Formula & Space group & System & Theory & Remark & A$_{iso}$(¹⁷⁷Hf) [MHz] & Axial part (A∥ − A$_{iso}$)/2 of the ¹⁷⁷Hf hyperfine tensor [MHz] \\
\hline
monoclinic HfO$_{2}$ & P2$_{1}$/c & pair made of Hf-site Sc and the Cu interstitial ($\mathrm{Sc_{Hf}}$–$\mathrm{Cu_{i}}$), charge -1, spin 1/2, about C1 symmetry, nucleus: Hf with 7 O at 2.08 to 2.26 Å and 1 Cu at 2.68 Å, 2.68 Å from the atom with the most spin & r2SCAN on HSE06 geometries & hardly checked against measurements for such a metal; this charge is never the stable one; the orbital term is left out, and may be large; the isotropic part lacks core polarization & -5.80 & 3.22 \\